Calculated properties

amorphous Al2SiO5, reaction Al-O + HBr → Al-Br + H-O of one molecule with one Al-O bond, at one 1.92 Å bond picked for a low transition state and for a low product, with the attacked Al bonded to 5 O, and the leaving O to 3 Al at angles of 124° and 127° to the bond / r2SCAN+rVV10 (remark: this method missed its lab check on reaction energies; a learned potential made the glass; other bonds change too; the search is unsure in glasses with a metal) / net reaction energy E_rxn (reference: molecule in vacuum and empty glass matrix, negative values favorable) -0.88 eV
Ge(110):H, one H on each top Ge atom, after substituting Br for 0.7 H per nm², reaction H(surface) + 1/2 Br2(g) → Br(surface) + 1/2 H2(g), 1.36 nm² cell / HSE06//r2SCAN+rVV10 (remark: r2SCAN+rVV10 missed its lab check on metals) / mean ΔE_rxn from zero up to this coverage -1.22 eV
4H-carborundum, Ti substituting for Si complexed with an O interstitial defect (Ti_{Si}–Oᵢ), 4H polytype, charge -2, on the Si site with 4 C at 1.88 to 1.89 Å / r2SCAN (remark: such values missed their lab check) / C 1s ΔBE (initial state, defective minus perfect crystal, 3-atom average at 2.0 Å from the defect center) -1.54 eV / Si 2p ΔBE (initial state, defective minus perfect crystal, 3-atom average at 2.3 Å from the defect center) -0.74 eV / C 1s ΔBE (initial state, defective minus perfect crystal, 2-atom average at 2.9 Å from the defect center) -1.31 eV / C 1s ΔBE (initial state, defective minus perfect crystal, 2-atom average at 3.0 Å from the defect center) -1.30 eV / Si 2p ΔBE (initial state, defective minus perfect crystal, 2-atom average at 3.3 Å from the defect center) -0.78 eV / initial-state shift in C 1s core-electron binding energy (ΔCEBE) from its perfect-crystal value, for a single atom 3.6 Å from the defect center -0.46 eV
Ni₂Al₃ (#164), unsupported 1-nm-thick nanosheet with (11-20) faces, made, 5 atomic layers, 300 K, current along [0001] / r2SCAN (remark: not checked against measurements) / width-normalized ballistic conductance 7.03 G₀/nm / specific ballistic conductance G_b/A 0.544 ×10¹⁵ S/m² / (G_bal/A)/(G_bal/A)_bulk 1.27 / bulk-normalized conductivity (CRTA, same τ as bulk) 1.03
α-cristobalite SiO₂(101) slab bearing 4.9 single silanols (≡Si-OH) per square nanometer of surface, band of the O-H stretch of weakly hydrogen-bonded OH bonded to B (one mode per cell) at the reacting site before the step B-O-H* + HfCl4 → B-O-HfCl3* + HCl (earlier: BCl3 binds at O-H and loses Cl as HCl, then H2O replaces the grafted group's Cl with OH, releasing HCl (twice)), 1.6 nm² cell / r2SCAN+rVV10 (remark: not checked against measurements) / infrared intensity per cell for polarization perpendicular to the surface 35 km/mol
decomposition of surface-bound CH₃OH to surface-bound CH₂OH and H on Mo(110) with 10.7 coadsorbed O atoms per nm², 1.12 nm² cell / optB88-vdW//rev-vdW-DF2 (remark: the same calculation in rev-vdW-DF2 missed its lab check on clean surfaces' barriers; the layer has a lower arrangement that the search missed) / intrinsic activation energy of the surface step, from the adsorbed reactant 1.27 eV / E_TS(covered) − E_TS(clean), both relative to the gas phase 0.27 eV
outward diffusion of B at the Si-terminated MnP-type RhSi(011) surface, axes b < a < c, 1.3 B atoms/nm², from its most stable site 2.15 to 4.3 Å deep to that up to 2.15 Å deep / rev-vdW-DF2 + harmonic transition-state theory (remark: not checked against measurements) / lg(k/s⁻¹) at 200 °C 1.2 / lg(k/s⁻¹) at 300 °C 3.2 / lg(k/s⁻¹) at 400 °C 4.6
platinum dialuminide (#225), free-standing [110] nanowire (d = 1.46 nm), 41 atoms per repeat, as Al27Pt14 / PBEsol + non-self-consistent spin-orbit coupling on rescaled r2SCAN geometries / electronic density of states at the Fermi energy, N(E_F) 0.317 states/(eV atom)
Os₂Al₃ (#139), unsupported 1.27-nm-thick nanosheet with (101) faces, made, 21 atomic layers, both faces Al-terminated and cut 0.59 Å above the next Al layer, 300 K, current along [010], by projection on atomic spheres / r2SCAN (remark: magnetic here, unlike the bulk, perhaps spuriously; functionals differ widely on its moments) / ballistic conductance projected onto layer 7 from the top (Al), normalised to the total 1.2 % / ballistic conductance projected onto layer 8 from the top (Os), normalised to the total 11.2 % / ballistic conductance projected onto layer 9 from the top (Os), normalised to the total 10.3 % / ballistic conductance projected onto layer 10 from the top (Al), normalised to the total 1.2 % / ballistic conductance projected onto layer 11 from the top (Al), normalised to the total 0.4 % / ballistic conductance projected onto layer 12 from the top (Al), normalised to the total 1.2 %
c-diindium trioxide, Ag substituting for In (AgIn), charge +1, spin 1/2, on the In site with 6 O at a mean 2.18 Å, about Ci symmetry, nucleus: In with 6 O at 2.13 to 2.28 Å, 3.37 Å from the atom with the most spin, mean of 2 alike / HSE06 (remark: the isotropic part lacks core polarization) / Fermi contact hyperfine parameter a of ¹¹⁵In -59.6 MHz / axial component of the ¹¹⁵In hyperfine tensor, (A∥ − a_iso)/2 -0.74 MHz
Ta₄N₅ (#87), Mn substituting for Ta (MnTa) / RPBE on r2SCAN geometries (remark: not checked against measurements) / defect formation energy of dissolved Mn, chemical potentials fixed by bulk Mn and bulk Ta 1.88 eV
Al(CH3CH(CH2)CH3)I2 adsorbed on Al/Cu-terminated θ-CuAl2(101) / RPBE//rev-vdW-DF2 (remark: the same calculation in rev-vdW-DF2 missed its lab check on binding energies; some starts fell apart, so it may be short-lived) / harmonic Gibbs free energy of adsorption at 10 Pa and 200 °C 0.75 eV / harmonic Gibbs free energy of adsorption at 10 Pa and 300 °C 1.03 eV / harmonic Gibbs free energy of adsorption at 10 Pa and 400 °C 1.31 eV